(11-20)-oriented GeSi<sub>5</sub> surface (P3m1, No. 156), 7.8 Å film with H-terminated surfaces / PBEsol / calculated energy gap 1.11 eV
ZrSnS2Se2 (P3m1), Bi substituting for Sn, 1 in 4 / PBE+D3(BJ) / unit-cell edge length a 3.725 Å / unit-cell edge length c 11.91 Å / ⟨d⟩ from the doped site to its 6 NNs 2.732 Å / change in average atomic volume 1.281 %
NaFeO<sub>2</sub> (sodium ferrite) (C2/m, No. 12), Na-site Ag (Ag<sub>Na</sub>), substitution level 1/8 / r2SCAN / net spin magnetic moment per cell 0.001 μB / largest local spin magnetic moment μ<sub>spin</sub> 4.081 μB
MgZnSi<sub>2</sub>O<sub>6</sub> (R3, No. 146) / PBE / mass per unit volume 4.366 g/cm3 / average nearest-neighbor distance 1.832 Å / unit-cell edge length a 4.792 Å / unit-cell edge length c 13.88 Å / average distance between Si and its 6 nearest neighbours 1.812 Å
(11-20)-oriented ordered In<sub>0.5</sub>Ga<sub>0.5</sub>As surface (P3m1, No. 156), 6.3 Å thin film / HSE03 / conduction band minimum below the vacuum level 4.21 eV
Ge<sub>3</sub>N<sub>4</sub> (germanium(IV) nitride) (I-43d, No. 220), N-site C (C<sub>N</sub>), substitution level 1/16 / MACE-MPA-0 (machine-learned potential) / substitution energy 2.12 eV
Sr2TaTiO6 (Fm-3m) / revPBE / cell volume per atom 13.1 Å³ per atom
HfZrS<sub>2</sub>Te<sub>2</sub> (Pm, No. 6) / LDA (remark: doubtful: it includes the strain energy of another functional's geometry) / E<sub>form</sub> -1.25 eV/atom